First-principles data

Formula	Symmetry	Case	experiment	Theory	ΔEf [eV atom⁻¹]
Ni3Al13	R3c	-	-	r2SCAN	-0.21
CaMg2Sb2	P-3m1	-	-	r2SCAN	-0.89
SrSc2O4	Cmcm	-	-	r2SCANh	-3.64
Sr3Ir	R-3	-	-	r2SCAN+rVV10	-0.07
gadolinium hafnate	Fd-3m	-	-	HSE06	-3.63
Hf3ZrO	R-3	-	-	r2SCAN	-1.18
Mn16Rh15AgSi16	Cm	-	-	PBEsol	-0.50
defect chalcopyrite mercury thiogallate	I-4	-	-	r2SCAN+rVV10	-0.68
lithium molybdate	Fddd	no spin	Li2MoO4 (R-3): formation enthalpy = -363.36 kcal/mol (298 K)	HSE06	-2.17
Bi2GeTe4	R-3m	-	formation enthalpy = -114 kJ/mol	r2SCAN+rVV10	-0.20
LaMg3Ag2	P6/mmm	-	-	r2SCAN	-0.23
Sc4Bi3Se	Cmmm	-	-	r2SCAN	-1.05
LaRhIn5	P4/mmm	-	-	r2SCAN	-0.58
La5HgTe4	I4/m	-	-	r2SCAN+rVV10	-1.60
Ba3SrTa2O9	P-3m1	-	-	HSE06	-3.08
strontium metavanadate	C2/m	-	-	r2SCAN	-2.80